First-principles data

At the r2SCAN+rVV10 level, ZrO2:Ce (6.25 cat%) in the monoclinic P21/c phase (epitaxial constraint: polar phase (001), biaxial strain +1%, orientation of lowest energy for this phase, 1 SQS, Zr30Ce2O64) shows a mean Z* of Ce of 5.53 e, a mean Z* of Zr of 5.32 e and a mean Z* of O of -2.67 e.

At the r2SCAN+rVV10 level, polar orthorhombic (Pca21) HfO2 with Ce on 12.5% of the cation sites, with the dopants filling adjacent cation planes in turn, normal to the polar phase's c axis (stress-free, Hf28Ce4O64 cell) shows a mean Z* of Ce of 5.48 e, a mean Z* of Hf of 5.27 e and a mean Z* of O of -2.65 e.

According to r2SCAN+rVV10, Hf0.5Zr0.5O2:Ce (6.25 cat%) in the monoclinic P21/c phase (epitaxial constraint: polar phase (111), biaxial strain +1%, orientation of lowest energy for this phase, 1 SQS, Hf15Zr15Ce2O64) has a mean Z* of Ce of 5.61 e, a mean Z* of Hf of 5.24 e, a mean Z* of Zr of 5.30 e and a mean Z* of O of -2.65 e.

At the r2SCAN+rVV10 level, Hf0.25Zr0.75O2:Ce (6.25 cat%) in the monoclinic P21/c phase (fully relaxed, single Zr23Hf7Ce2O64 SQS) shows a mean Z* of Ce of 5.52 e, a mean Z* of Zr of 5.31 e, a mean Z* of Hf of 5.24 e and a mean Z* of O of -2.65 e.

At the r2SCAN+rVV10 level, tetragonal (P42/nmc) Hf0.5Zr0.5O2 with Ce on 37.5% of the cation sites (stress-free, one quasi-random Ce12Hf10Zr10O64 cell) (remark: the tetragonal cell is distorted, and is tetragonal only on average) shows a mean Z* of Ce of 5.49 e, a mean Z* of Hf of 5.47 e, a mean Z* of Zr of 5.61 e and a mean Z* of O of -2.76 e.

According to r2SCAN+rVV10, t-phase Hf0.5Zr0.5O2 (space group P42/nmc) with 3.12 cation% Ce (fully relaxed, single Zr16Hf15CeO64 SQS) has a mean Z* of Ce of 5.35 e, a mean Z* of Hf of 5.34 e, a mean Z* of Zr of 5.42 e and a mean Z* of O of -2.69 e.

At the r2SCAN+rVV10 level, tetragonal (P42/nmc) HfO2 with Ce on 9.38% of the cation sites (stress-free, one quasi-random Hf29Ce3O64 cell) shows a mean Z* of Ce of 5.36 e, a mean Z* of Hf of 5.32 e and a mean Z* of O of -2.66 e.

At the r2SCAN+rVV10 level, t-phase ZrO2 (space group P42/nmc) with 3.12 cation% Ce (fully relaxed, single Zr31CeO64 SQS) shows a mean Z* of Ce of 5.39 e, a mean Z* of Zr of 5.47 e and a mean Z* of O of -2.73 e.